DFT results

Within DFT-HSE06, oxygen at an interstitial site near the junction of orthorhombic-phase Hf<sub>0.5</sub>Zr<sub>0.5</sub>O<sub>2</sub>(100) and amorphous SiO<sub>2</sub> (0.4 Å into the orthorhombic Hf0.5Zr0.5O2 from interface 1, bonded to 1 Hf + 2 O at charge +2, bonded to 1 Hf + 1 Si + 1 Zr at charge -2) (remark: one site in one model; a metastable level; the defect moves or rebonds away from this site; this method missed its lab check; includes rebonding) is found to have a vertical -1 → -2 transition level above the valence band maximum of orthorhombic Hf<sub>0.5</sub>Zr<sub>0.5</sub>O<sub>2</sub> of 3.92 eV, an E<sub>rel</sub> (q: -1 → -2, after the vertical transition) of 2.37 eV and a configuration coordinate displacement ΔQ for the -1/-2 transition of 6.5 amu^½ Å.